Simulation summary

Formula	Space group	measured	Functional	Formation energy from the elements [eV atom⁻¹]
ScUO4	Ibam	-	r2SCAN	-3.67
tetragonal InAuTe2	P-42m, No. 111	-	r2SCAN+rVV10	-0.25
tetragonal BeAg2I4	I-42m, No. 121	-	r2SCAN+rVV10	-0.42
GdCo3Be2	P6/mmm	-	r2SCAN	-0.15
monoclinic BiRbO2	C2/c, No. 15	-	r2SCAN	-1.47
orthorhombic FeCuSr2O4	Fmmm, No. 69	-	PBE	-1.89
monoclinic HfCs2S3	C2/m, No. 12	-	r2SCANh	-1.71
monoclinic VScO4	P2/c, No. 13	-	r2SCAN	-3.08
hexagonal Be3Cr2Mg	P63/mmc, No. 194	-	r2SCAN	0.08
MgCuAs	Pmmm	-	r2SCAN	-0.35
orthorhombic PdBaKAs	Pnma, No. 62	-	r2SCAN	-0.82
hexagonal Sn3Pt3Sc2	P63/mcm, No. 193	-	r2SCAN	-0.88
trigonal K3Nb3O12B2	P31m, No. 157	-	HSE06	-2.61
monoclinic MnCoNd2O6	P21/m, No. 11	-	r2SCAN+U	-2.78
LiCa2Sb	P63/mmc	-	PBE	-0.58
rhombohedral Ta3C2	R-3m, No. 166	-	PBE	-0.62
orthorhombic Li2B4O7	Imm2, No. 44	Li2B4O7 (I41cd): formation enthalpy -3363.9 kJ/mol, or -2.6819 eV/atom	r2SCAN	-2.52
BaTh2FeAs6	P21/m	-	r2SCAN	-1.03
CsV2F7	P2/c	-	r2SCAN+U	-3.21
orthorhombic ScSbO4	Cmmm, No. 65	-	PBE	-2.29
orthorhombic AlBaSiH	Pmn21, No. 31	-	r2SCANh	-0.54
orthorhombic Ti2ZrB2C	Cmmm, No. 65	-	r2SCAN	-0.92
orthorhombic PtPdNa	Cmcm, No. 63	-	r2SCAN	-0.26
TlI3	Pnma	-	r2SCAN+rVV10	-0.38
Ce3Ni2B2N3	I4/mmm	-	PBE	-1.10
trigonal KB2O3F	P3, No. 143	-	r2SCAN	-2.71
tetragonal CrLaOTe	P4/nmm, No. 129	-	r2SCAN	-2.08
rhombohedral Al2Sc2CO4	R3m, No. 160	-	r2SCAN+rVV10	-2.85
triclinic Sn2InCsTe6	P1, No. 1	-	PBEsol	-0.33
monoclinic Sc2S3O11	Cc, No. 9	-	r2SCAN	-2.21
tetragonal ordered Na0.5Li0.5AlTe2	I4, No. 79	-	HSEsol	-0.77
orthorhombic NpNa2F6	Immm, No. 71	-	r2SCAN	-3.60